## Sc4SbAsTe2 (P2/m)
DFT (r2SCAN) results
electrons per atom (filled shells, Te 5p): 4.7
band centre from the Fermi level (filled shells, Te 5p): -4.10 eV

## NaCs$_2$AsCl$_6$ (Fm$\bar{3}$m)
r²SCAN+rVV10 results
electrons per atom (filled shells, Cs 5p): 6.0
band centre from the valence band top (filled shells, Cs 5p): -6.49 eV
electrons per atom (filled shells, As 4s): 2.0
band centre from the valence band top (filled shells, As 4s): -8.93 eV
electrons per atom (filled shells, As 4p): 2.2
electrons per atom (filled shells, Cl 3p): 5.6

## Fe$_2$La$_3$Ge$_7$ (Cmmm)
DFT (r2SCAN) results
electrons per atom (filled shells, Ge 4s): 1.4
band centre from the Fermi level (filled shells, Ge 4s): -8.47 eV
electrons per atom (filled shells, Ge 4p): 2.7
band centre from the Fermi level (filled shells, Ge 4p): -2.82 eV

## USeS (Pnma)
DFT (r2SCAN) results
electrons per atom (filled shells, U 6d): 2.3
electrons per atom (filled shells, U 5f): 2.9
band centre from the Fermi level (filled shells, U 5f): -1.08 eV
electrons per atom (filled shells, Se 4p): 4.4
band centre from the Fermi level (filled shells, Se 4p): -2.80 eV
electrons per atom (filled shells, S 3p): 4.3

## Ba$_6$TeSe$_4$ (Cmcm)
r²SCAN+rVV10 results
electrons per atom (filled shells, Ba 5p): 6.0
band centre from the Fermi level (filled shells, Ba 5p): -14.73 eV
electrons per atom (filled shells, Te 5s): 1.9
band centre from the Fermi level (filled shells, Te 5s): -11.90 eV
electrons per atom (filled shells, Te 5p): 5.4
band centre from the Fermi level (filled shells, Te 5p): -3.60 eV

## In$_3$ZnAg$_6$ (P2$_1$/m)
DFT (r2SCAN) results
electrons per atom (filled shells, Ag 4d): 9.8
band centre from the Fermi level (filled shells, Ag 4d): -5.19 eV
electrons per atom (filled shells, Zn 3d): 10
band centre from the Fermi level (filled shells, Zn 3d): -7.75 eV
electrons per atom (filled shells, In 5s): 1.3
band centre from the Fermi level (filled shells, In 5s): -5.80 eV

## Ag5Au2Zn12 (C2/m)
DFT (r2SCAN) results
electrons per atom (filled shells, Ag 4d): 9.9
band centre from the Fermi level (filled shells, Ag 4d): -5.40 eV
electrons per atom (filled shells, Au 5d): 9.8
band centre from the Fermi level (filled shells, Au 5d): -5.36 eV
electrons per atom (filled shells, Zn 3d): 10
band centre from the Fermi level (filled shells, Zn 3d): -7.84 eV

## C$_{11}$H$_{11}$N$_3$ (C2)
r²SCAN+rVV10 results
electrons per atom (filled shells, C 2p): 2.7
band centre from the valence band top (filled shells, C 2p): -5.24 eV
electrons per atom (filled shells, H 1s): 0.6
band centre from the valence band top (filled shells, H 1s): -6.91 eV
electrons per atom (filled shells, N 2p): 3.7
band centre from the valence band top (filled shells, N 2p): -5.41 eV

## InTlBr$_3$ (P2$_1$/c)
r²SCAN+rVV10 results
electrons per atom (filled shells, Tl 6s): 2.0
band centre from the valence band top (filled shells, Tl 6s): -3.74 eV
electrons per atom (filled shells, Tl 6p): 0.8
electrons per atom (filled shells, In 5s): 1.1
band centre from the valence band top (filled shells, In 5s): -4.99 eV
electrons per atom (filled shells, In 5p): 1.6

## Ag$_7$Pd$_5$Sr (Imm2)
DFT (r2SCAN) results
electrons per atom (filled shells, Pd 4d): 9.5
band centre from the Fermi level (filled shells, Pd 4d): -2.33 eV
electrons per atom (filled shells, Ag 4d): 9.9
band centre from the Fermi level (filled shells, Ag 4d): -4.54 eV

## Ag$_2$Pd$_4$Ba$_3$ (C2/m)
DFT (r2SCAN) results
electrons per atom (filled shells, Ba 5p): 6.0
band centre from the Fermi level (filled shells, Ba 5p): -14.04 eV
electrons per atom (filled shells, Pd 4d): 9.6
band centre from the Fermi level (filled shells, Pd 4d): -2.61 eV
electrons per atom (filled shells, Ag 4d): 9.9
band centre from the Fermi level (filled shells, Ag 4d): -4.88 eV

## Ga$_4$Zn$_2$La (Cmmm)
DFT (r2SCAN) results
electrons per atom (filled shells, Ga 4s): 1.2
band centre from the Fermi level (filled shells, Ga 4s): -5.96 eV
electrons per atom (filled shells, Ga 4p): 2.2
band centre from the Fermi level (filled shells, Ga 4p): -3.74 eV